{"compound": "Y(Hf) substitutional point defect at the 180° domain wall with (010) wall plane in FE orthorhombic Pca2_1 Hf₀.₅Zr₀.₅O₂", "system": "sign change of the tetragonal order parameter at a locally Pbca wall, polar sheets in register, layer-by-layer cation order along c, charge -1 defect at (x, y, z) = (0, 0, 0) of the nonpolar parent cell, one every 53 Å² of wall, O crosses the metal plane during wall migration", "method": "PBEsol on r²SCAN+rVV10 geometries", "remark": "not checked against measurements", "barrier for the same area of wall without the defect [eV]": 0.729}
{"compound": "proton bound to oxygen at the 180-degree domain wall on (010) in polar orthorhombic (Pca21) HfO₂", "system": "4-coordinate O site, defect at (0.25, 0.25, 0.25) of the nonpolar prototype cell, charge state +1, one per 53 Å² of a wall that preserves the tetragonal pattern and polar-layer registry and moves with each O staying in its cation tetrahedron", "method": "r²SCAN on r²SCAN+rVV10 geometries", "remark": "not checked against measurements", "barrier for the same area of wall without the defect [eV]": 0.282}
{"compound": "substitutional Er on the Li site at the 180° (112̄0) domain wall of LiNbO₃ (R3c)", "system": "Y wall, q = +2, defect at rhombohedral fractional coordinates (0.25, 0.25, 0.25) of the non-polar parent, wall area per defect 82 Å²", "method": "r²SCAN on r²SCAN+rVV10 geometries", "remark": "not checked against measurements", "barrier for the same area of wall without the defect [eV]": 0.214}
{"compound": "Sc in place of Al paired with a vacancy of N at the 180° domain wall on (21-30) in wurtzite AlN", "system": "an IDB* with a kink every 2½ cells, whose step moves those kinks, charge +1, defect at (0.333, 0.667, 0) and (0.333, 0.667, 0.5) of the non-polar parent's cell, one defect per 82 Å² of wall", "method": "HSE06 on r²SCAN+rVV10 geometries", "remark": "not checked against measurements", "barrier for the same area of wall without the defect [eV]": 1.011}
{"compound": "wurtzite AlN, 180° DW, (101̄0) wall plane, V_N at the wall", "system": "motion of a zigzag IDB* constrained to be planar, biaxial basal strain Δa/a = +2%, one defect (q = +1) in each 93 Å² of wall", "method": "PBEsol on r²SCAN+rVV10 geometries", "remark": "not checked against measurements", "barrier for the same area of wall without the defect [eV]": 2.288}
{"compound": "La_Hf–V_O pair at the 180° (010) DW in polar o-phase Hf₀.₅Zr₀.₅O₂ (Pca2_1)", "system": "tetragonal distortion pattern retained, polar layers in registry, alternating cation planes along [001], q = +1, defect pair at fractional coordinates (0, 0, 0) and (0.25, -0.25, -0.25) of the nonpolar parent, 3-coordinate O site, 53 Å² of wall per pair, wall migration without oxygen leaving its cation tetrahedron", "method": "PBEsol on r²SCAN+rVV10 geometries", "remark": "not checked against measurements", "barrier for the same area of wall without the defect [eV]": 0.127}
{"compound": "Gd(Hf) substitutional point defect at the 180° domain wall with (110) wall plane in FE orthorhombic Pca2_1 Hf₀.₅Zr₀.₅O₂", "system": "with the tetragonal pattern reversed and the polar layers in register, cations ordered in planes that alternate along c, charge -1, defect at (0.5, 0.5, 0) of the non-polar parent's cell, one defect per 74 Å² of wall, wall moving with oxygen crossing the cation plane", "method": "LDA on r²SCAN+rVV10 geometries", "remark": "not checked against measurements; depends on the cell's width", "barrier for the same area of wall without the defect [eV]": 0.257}
{"compound": "B(Hf) substitutional point defect at the 180° domain wall with (010) wall plane in FE orthorhombic Pca2_1 Hf₀.₅Zr₀.₅O₂", "system": "sign change of the tetragonal order parameter at a locally Pbca wall, polar sheets in register, layer-by-layer cation order along c, charge -1 defect at (x, y, z) = (0, 0, 0) of the nonpolar parent cell, one every 53 Å² of wall, O crosses the metal plane during wall migration", "method": "PBEsol on r²SCAN+rVV10 geometries", "remark": "not checked against measurements", "barrier for the same area of wall without the defect [eV]": 0.729}
{"compound": "O vacancy at the 180° domain wall on (100) in tetragonal PbTiO₃", "system": "a and b locked to those of SrTiO₃, defect with q = +2 at (0, 0.5, 0.5) (non-polar parent cell, fractional), A_wall = 65 Å² per defect, flat-wall switching path", "method": "LDA on r²SCAN+rVV10 geometries", "remark": "not checked against measurements; may not be converged with the cell's length", "barrier for the same area of wall without the defect [eV]": 0.360}
{"compound": "Ta substituting for Al at the 180° domain wall on (112̄0) in wurtzite AlN", "system": "armchair inversion domain boundary, supercell charge +2, wall cross-section 107 Å² per defect, wall advancing without bending", "method": "LDA on r²SCAN+rVV10 geometries", "remark": "not checked against measurements", "barrier for the same area of wall without the defect [eV]": 1.946}
{"compound": "Mg in place of Al at the 180° domain wall on (10-10) in wurtzite AlN", "system": "the zigzag inversion boundary IDB*, charge -1, one defect per 93 Å² of wall, wall moving held flat", "method": "LDA on r²SCAN+rVV10 geometries", "remark": "not checked against measurements", "barrier for the same area of wall without the defect [eV]": 2.976}
{"compound": "Si in place of Hf at the 180° domain wall on (100) in polar orthorhombic (Pca21) HfO2", "system": "with the tetragonal pattern kept and the polar layers in register, charge 0, defect at (0, 0, 0) of the non-polar parent's cell, one defect per 51 Å² of wall, wall moving with oxygen staying in its cation tetrahedron", "method": "HSE06 on r²SCAN+rVV10 geometries", "remark": "not checked against measurements; depends on the cell's width", "barrier for the same area of wall without the defect [eV]": 0.337}
{"compound": "a vacancy of O at the head-to-tail 90° domain wall on (011) in polar orthorhombic (Pca21) HfO2", "system": "a twin that exchanges b and c, by the operation (a,c,b), charge +2, defect at (0.25, 0.75, 0.75) of the non-polar parent's cell, 3-fold O site, one defect per 74 Å² of wall, wall moving with oxygen staying in its cation tetrahedron", "method": "LDA on r²SCAN+rVV10 geometries", "remark": "not checked against measurements", "barrier for the same area of wall without the defect [eV]": 0.088}
{"compound": "Si substituting for Al at the 180° domain wall on (213̄0) in wurtzite AlN", "system": "inversion domain boundary (IDB*) stepping via migration of its kinks, kink spacing 2½ cells, +4% biaxial strain normal to the polar axis, q = +1, 83 Å² of wall per defect", "method": "r²SCAN+rVV10", "remark": "not checked against measurements", "barrier for the same area of wall without the defect [eV]": 0.665}
{"compound": "Al(Zr) substitutional point defect at the 180° domain wall with (100) wall plane in FE orthorhombic Pca2_1 ZrO₂", "system": "with the tetragonal pattern reversed and the polar layers in register, charge -1, defect at (0, 0, 0) of the non-polar parent's cell, one defect per 51 Å² of wall, wall moving with oxygen crossing the cation plane", "method": "PBEsol on r²SCAN+rVV10 geometries", "remark": "not checked against measurements", "barrier for the same area of wall without the defect [eV]": 0.086}
{"compound": "La_Hf–V_O pair at the 180° (010) DW in polar o-phase HfO₂ (Pca2_1)", "system": "wall without tetragonal-mode reversal or polar-layer shift, moving with O kept inside its metal tetrahedron, one q = +1 complex per 53 Å² of wall, located at (0, 0, 0) and (-0.25, -0.25, -0.25) in the non-polar parent cell, 3-fold O site", "method": "HSE06 on r²SCAN+rVV10 geometries", "remark": "not checked against measurements", "barrier for the same area of wall without the defect [eV]": 0.254}
{"compound": "Sr_Hf–V_O pair at the 180° (010) DW in polar o-phase HfO₂ (Pca2_1)", "system": "Pbca-type wall reversing the tetragonal pattern but keeping polar-layer registry, q = 0 complex involving a 3-coordinate O site, at (0, 0, 0) and (0.25, -0.25, -0.25) in the paraelectric parent cell, one per 53 Å² of wall, switching path with O going through the cation plane", "method": "r²SCAN+rVV10", "remark": "not checked against measurements", "barrier for the same area of wall without the defect [eV]": 0.826}
{"compound": "Zr substituting for Al at the 180° domain wall on (101̄0) in wurtzite AlN", "system": "zigzag IDB*, defect charge +1 e, 1 defect/93 Å² of domain wall, wall constrained to stay flat while moving", "method": "r²SCAN on r²SCAN+rVV10 geometries", "remark": "not checked against measurements", "barrier for the same area of wall without the defect [eV]": 3.110}
{"compound": "proton bound to O at the 180° domain wall on (11-20) in R3c LiNbO3", "system": "Y wall, q = +1, defect at rhombohedral fractional coordinates (0.875, 0.25, 0.625) of the non-polar parent, wall area per defect 82 Å²", "method": "HSE06 on r²SCAN+rVV10 geometries", "remark": "not checked against measurements", "barrier for the same area of wall without the defect [eV]": 0.219}
{"compound": "Ta(Hf) substitutional point defect at the 180° domain wall with (100) wall plane in FE orthorhombic Pca2_1 HfO₂", "system": "same tetragonal distortion in both domains, no polar-layer offset, q = +1, defect at nonpolar parent coordinates (0, 0, 0), 51 Å² of DW per defect, DW motion without O leaving its cation tetrahedron", "method": "r²SCAN+rVV10", "remark": "not checked against measurements; depends on the cell's width", "barrier for the same area of wall without the defect [eV]": 0.308}
{"compound": "O vacancy at the 180° domain wall on (100) in tetragonal BaTiO₃", "system": "a and b locked to those of SrTiO₃, defect with q = +2 at (0.5, 0.5, 0) (non-polar parent cell, fractional), A_wall = 65 Å² per defect, flat-wall switching path", "method": "r²SCAN+rVV10", "remark": "not checked against measurements", "barrier for the same area of wall without the defect [eV]": 0.296}
{"compound": "Gd_Hf–V_O pair at the 180° (010) DW in polar o-phase HfO₂ (Pca2_1)", "system": "Pbca-type wall reversing the tetragonal pattern but keeping polar-layer registry, q = +1 complex involving a 3-coordinate O site, at (0, 0, 0) and (0.25, -0.25, -0.25) in the paraelectric parent cell, one per 53 Å² of wall, switching path with O going through the cation plane", "method": "LDA on r²SCAN+rVV10 geometries", "remark": "not checked against measurements", "barrier for the same area of wall without the defect [eV]": 0.840}
{"compound": "substitutional Al on the Hf site paired with one oxygen vacancy at the head-to-tail 90° (011) domain wall in Pca2₁ Hf₀.₅Zr₀.₅O₂", "system": "a twin that exchanges b and c, by the operation (a,c,b), cations ordered in planes that alternate along a, charge +1, defect at (0, 0, 0) and (0.25, -0.25, -0.25) of the non-polar parent's cell, 3-fold O site, one defect per 75 Å² of wall, wall moving with oxygen staying in its cation tetrahedron", "method": "PBEsol on r²SCAN+rVV10 geometries", "remark": "not checked against measurements", "barrier for the same area of wall without the defect [eV]": 0.068}
{"compound": "a vacancy of N at the 180° domain wall on (10-10) in wurtzite GaN", "system": "the zigzag inversion boundary IDB*, charge +3, one defect per 99 Å² of wall, wall moving held flat", "method": "LDA on r²SCAN+rVV10 geometries", "remark": "not checked against measurements", "barrier for the same area of wall without the defect [eV]": 3.459}
{"compound": "Ca in place of Li at the 180° domain wall on (11-20) in R3c LiNbO3", "system": "the Y wall, charge +1, defect at (0.25, 0.25, 0.25) of the non-polar parent's rhombohedral cell, one defect per 82 Å² of wall", "method": "r²SCAN+rVV10", "remark": "not checked against measurements", "barrier for the same area of wall without the defect [eV]": 0.212}
{"compound": "Al(Hf) substitutional point defect at the 180° domain wall with (100) wall plane in FE orthorhombic Pca2_1 HfO₂", "system": "with the tetragonal pattern reversed and the polar layers in register, charge -1, defect at (0, 0, 0) of the non-polar parent's cell, one defect per 51 Å² of wall, wall moving with oxygen crossing the cation plane", "method": "r²SCAN on r²SCAN+rVV10 geometries", "remark": "not checked against measurements", "barrier for the same area of wall without the defect [eV]": 0.090}
{"compound": "substitutional W on the Nb site at the 180° (112̄0) domain wall of LiNbO₃ (R3c)", "system": "Y wall, q = +1, defect at rhombohedral fractional coordinates (0, 0, 0) of the non-polar parent, wall area per defect 82 Å²", "method": "HSE06 on r²SCAN+rVV10 geometries", "remark": "not checked against measurements", "barrier for the same area of wall without the defect [eV]": 0.219}
{"compound": "Ca substituting for Al at the 180° domain wall on (213̄0) in wurtzite AlN", "system": "IDB* wall with one kink per 2.5 unit cells, moving by kink propagation, q = -1, wall area per defect 82 Å²", "method": "LDA on r²SCAN+rVV10 geometries", "remark": "not checked against measurements", "barrier for the same area of wall without the defect [eV]": 0.976}
{"compound": "V_O at the 180° (010) DW in polar o-phase Hf₀.₅Zr₀.₅O₂ (Pca2_1)", "system": "with the tetragonal pattern kept and the polar layers in register, cations ordered in planes that alternate along c, at +1% biaxial strain across the polar axis, charge +2, defect at (0.25, 0.75, 0.25) of the non-polar parent's cell, 3-fold O site, one defect per 53 Å² of wall, wall moving with oxygen staying in its cation tetrahedron", "method": "LDA on r²SCAN+rVV10 geometries", "remark": "not checked against measurements", "barrier for the same area of wall without the defect [eV]": 0.138}
{"compound": "Sc in place of Ga paired with O in place of N at the 180° domain wall on (10-10) in wurtzite GaN", "system": "the zigzag inversion boundary IDB*, charge +1, defect at (0.333, 0.667, 0) and (0.333, 0.667, -0.5) of the non-polar parent's cell, one defect per 99 Å² of wall, wall moving held flat", "method": "LDA on r²SCAN+rVV10 geometries", "remark": "not checked against measurements", "barrier for the same area of wall without the defect [eV]": 3.459}
{"compound": "proton bound to oxygen at the 180-degree domain wall on (010) in polar orthorhombic (Pca21) Hf₀.₅Zr₀.₅O₂", "system": "Pbca-like wall with tetragonal mode reversed and polar layers in registry, layered cation order along c, q = +1, defect at (0.25, 0.75, 0.25) in the nonpolar parent cell, 3-fold coordinated O site, one defect per 53 Å² of wall, wall motion with O passing through the cation plane", "method": "r²SCAN+rVV10", "remark": "not checked against measurements", "barrier for the same area of wall without the defect [eV]": 0.743}
{"compound": "Be substituting for Al at the 180° domain wall on (213̄0) in wurtzite AlN", "system": "IDB* wall with one kink per 2.5 unit cells, moving by kink propagation, q = -1, wall area per defect 82 Å²", "method": "PBEsol on r²SCAN+rVV10 geometries", "remark": "not checked against measurements", "barrier for the same area of wall without the defect [eV]": 0.940}